r2SCAN+rVV10, averaged at 300 K run on chromium(II) selenide (P42/mmc) finished: average effective mass of holes = 0.97 mₑ
a calculation of effective masses (r2SCAN on HSE06+D3's structure, without spin-orbit coupling) run on CdIn2Se4 (P-42m) finished: average effective mass of holes = 0.93 mₑ, electron effective mass for density of states calculations = 0.16 mₑ, m*_e along the lightest axis = 0.16 mₑ, effective electron mass m_n* in the direction of largest mass = 0.17 mₑ, interband spacing to the next-higher band at the electron band edge = 1.33 eV, hole DOS mass = 3.60 mₑ; vs lab value: electron mass 0.15 m_e (α, 300 K, thermoelectric power)